* free-standing Hf0.5Zr0.5O2 slab (parent phase: polar orthorhombic Pca21, orientation: (100), cation layers: 6), polar axis c, Hf and Zr in alternate planes, 1×2 cell, bare, doped with 1 La for Hf and 1 interstitial H per 51 Å² cell, dopants in the outermost cation layer at the face with the lower vacuum level before doping: PBEsol on r²SCAN+rVV10 geometries (remark: the same calculation in r2SCAN+rVV10 missed its lab check; the doped film is only metastable) segregation energy from the film's middle (negative if favorable) -2.341 eV per La
* free-standing (001) slab of monoclinic (P21/c) HfO2 with 6 cation layers, 2×1 cell, bare, doped with 2 La for Hf and 1 O vacancy per 53 Å² cell, dopants in the outermost cation layer: r²SCAN on r²SCAN+rVV10 geometries (remark: the same calculation in r2SCAN+rVV10 missed its lab check; includes a lasting rearrangement of the host; the doped film is only metastable with the dopants in the middle) segregation energy from the film's middle (negative if favorable) -1.926 eV per La